DFT results

| Compound | Space group | Theory | Remark | Magnetic moment per atom [μ_B/atom] |
|---|---|---|---|---|
| AcAlSiH | P3m1 | r²SCAN | - | 0.00 |
| NaYb3N | P63/mmc | r2SCAN+rVV10 | the magnetic order is undecided | 0.08 |
| ThTcPO | P4/nmm | r²SCAN | - | 0.00 |
| CHPO | P3m1 | optB86b-vdW | - | 0.00 |
| YTl6H | P4/nmm | r2SCAN+rVV10 | - | 0.00 |
| ZnBeTe2 | P-4m2 | r2SCAN+rVV10 | - | 0.00 |
| AgYTe2 | P3m1 | r²SCAN | - | 0.00 |
| BaTiS3 | Cmc2_1 | r²SCAN | - | 0.00 |